Simulation summary

1. Ag2PbBr4 (C2/m), +1.5% equibiaxial strain in (010), other strain components zero: GFN1-xTB (tight binding) (remark: doubtful: it relaxed to a cell whose proportions differ from the given one's by over 8%) energy relative to the unstrained structure 2.638 meV/atom, average in-plane stress (tensile positive) 0.887 GPa
2. HfZr4Se10 (P-3m1), +2% uniaxial strain along [11-20]: rVV10 energy relative to the unstrained structure 3.102 meV/atom, uniaxial stress (tension positive) 1.888 GPa
3. In3Ga5Se5S3 (P3m1), biaxial ε∥ = +1.5%, (0001) plane: MACE-MPA-0+D3(BJ) (machine-learned potential) energy relative to the unstrained structure 3.662 meV/atom, average in-plane stress (tensile positive) 1.508 GPa
4. B2NP (P3m1), +3% equibiaxial strain in (11-20), other strain components zero: WC energy relative to the unstrained structure 27.82 meV/atom, average in-plane stress (tensile positive) 15.51 GPa
5. Cs3Ag2Cl2Br3 (I4/mmm), +2% [110] uniaxial strain: r2SCAN+SOC energy relative to the unstrained structure 1.453 meV/atom, uniaxial stress (tension positive) 0.606 GPa
6. Ca2In2S5 (P-3m1), +1.6% biaxial strain in the (0001) plane: vdW-DF2 energy relative to the unstrained structure 3.436 meV/atom, average in-plane stress (tensile positive) 1.281 GPa
7. CdAlAsSe (R3m), biaxial ε∥ = -1%, (0001) plane: PBEsol energy relative to the unstrained structure 1.855 meV/atom, average in-plane stress (tensile positive) -1.171 GPa
8. In7As2Sb5 (R3m), +0.75% [11-20] uniaxial strain: PBEsol energy relative to the unstrained structure 0.293 meV/atom, uniaxial stress (tension positive) 0.375 GPa
9. LaAuSn (P63mc), biaxial ε∥ = -2%, (0001) plane: PBEsol energy relative to the unstrained structure 10.27 meV/atom, average in-plane stress (tensile positive) -3.277 GPa
10. K3Zn2F7 (I4/mmm), +2.4% biaxial strain in the (100) plane, other dimensions held: optB88-vdW energy relative to the unstrained structure 7.082 meV/atom, average in-plane stress (tensile positive) 2.936 GPa
11. 1T-platinum disulfide, biaxial ε∥ = -3%, (10-10) plane: optB88-vdW energy relative to the unstrained structure 12.62 meV/atom, average in-plane stress (tensile positive) -3.667 GPa
12. Ge3Si2 (R-3m), +4.5% equibiaxial strain in (0001), other strain components zero: PET-OMAD-S (machine-learned potential) energy relative to the unstrained structure 44.93 meV/atom, average in-plane stress (tensile positive) 6.695 GPa
13. InAl2N3 (P3m1), -3% [0001] uniaxial strain: r²SCAN energy relative to the unstrained structure 12.81 meV/atom, uniaxial stress (tension positive) -11.14 GPa
14. ZnIn2SnO6 (R3), -1.2% [0001] uniaxial strain: r²SCAN energy relative to the unstrained structure 0.933 meV/atom, uniaxial stress (tension positive) -2.066 GPa
15. rhombohedral BTO, biaxial ε∥ = +0.8%, (0001) plane: rigid-ion Morse (force field) (remark: doubtful) energy relative to the unstrained structure 1.874 meV/atom, average in-plane stress (tensile positive) 2.901 GPa
16. AlGaNP (P1), +1.5% [100] uniaxial strain: PET-MAD-S 1.6 (machine-learned potential) energy relative to the unstrained structure 1.722 meV/atom, uniaxial stress (tension positive) 2.389 GPa
17. Ruddlesden-Popper barium orthostannate, -0.5% [001] uniaxial strain: r²SCAN energy relative to the unstrained structure 0.223 meV/atom, uniaxial stress (tension positive) -0.815 GPa
18. SnSi6C (P-42m), +2.4% biaxial strain in the (001) plane: GFN1-xTB (tight binding) energy relative to the unstrained structure 8.889 meV/atom, average in-plane stress (tensile positive) 3.001 GPa
19. Ba4SrTe5 (R-3m), +3.6% [0001] uniaxial strain: PBEsol energy relative to the unstrained structure 5.336 meV/atom, uniaxial stress (tension positive) 1.216 GPa
20. Cs4TlCl5 (I4), +1.2% [100] uniaxial strain: LDA energy relative to the unstrained structure 0.405 meV/atom, uniaxial stress (tension positive) 0.303 GPa
21. D019 WCo3 (P63/mmc), -1% biaxial strain in the (0001) plane: PET-OMat-S (machine-learned potential) energy relative to the unstrained structure 3.983 meV/atom, average in-plane stress (tensile positive) -5.691 GPa
22. Pb3CdTe4 (Pmmm), +2% equibiaxial strain in (001), other strain components zero: GFN1-xTB (tight binding) energy relative to the unstrained structure 13.83 meV/atom, average in-plane stress (tensile positive) 3.531 GPa
23. MgRh5 (R32), +1.2% biaxial strain in the (0001) plane: PET-OMat-S (machine-learned potential) energy relative to the unstrained structure 4.501 meV/atom, average in-plane stress (tensile positive) 4.080 GPa
24. ZnTe (F-43m), -1.6% uniaxial strain along [111]: r²SCAN energy relative to the unstrained structure 1.901 meV/atom, uniaxial stress (tension positive) -1.327 GPa